DFT results

AlH2(CH3)* → AlH2* + CH3* on the Al/Cu-terminated θ-CuAl2(101) surface was studied in rev-vdW-DF2, where its Al-C bond length in the transition state (breaking bond) equals 2.57 Å, its absolute value of the transition-state imaginary frequency, frozen slab equals 68 cm⁻¹, its total net Bader charge of the adsorbed species in the TS geometry equals -0.30 e and its ΔZPE‡ (forward) equals -0.04 eV.